First-principles data

With r2SCAN, we obtain for Mg6ZnIn12 (space group No. 148) a resistivity times mean free path along worst axis of 13.1 ×10⁻¹⁶ Ω m². With r2SCAN+rVV10 shifted to the HSE06 gap, we obtain for C6H6CdN4 (space group No. 2) an onset of direct absorption at 1 per μm of 5.83 eV, a computed onset above band gap of 0.18 eV, an onset of direct absorption at 10 per μm of 5.97 eV, a direct absorption at 589 nm of 0.00 per μm and an efficiency of an ideal solar cell 0.5 μm thick by direct absorption of 0.0 %. With r2SCAN, we obtain for Cs2PtU3O12 (space group R-3m) an electron density of states mass of 12 m_e, an effective density of conduction states at 300 K of 1.1e+21 per cm³, a distance to the next conduction band of 0.00 eV, a hole mass of 1.6 m_e, a hole density of states mass of 1.7 m_e and an effective density of valence states at 300 K of 5.6e+19 per cm³. With r2SCAN+rVV10, we obtain for La4SiAsSe2 (space group No. 10) an elastic constant (C44) of 56.2 GPa, an elastic constant (C55) of 55.7 GPa, an elastic constant (C66) of 42.3 GPa, an elastic constant (C15) of -20.2 GPa, an elastic constant (C25) of 20.6 GPa and an elastic constant (C35) of 0.3 GPa.